First-principles data

Q: What does DFT (r2SCAN) give for Ca on B's site in zinc-blende BP (space group F-43m)?
A: The Bader charge on Ca for defect charge state q = +1 is 1.23 e, the Bader charge on Ca for defect charge state q = 0 is 1.23 e and the Bader charge on Ca for defect charge state q = -1 is 1.24 e.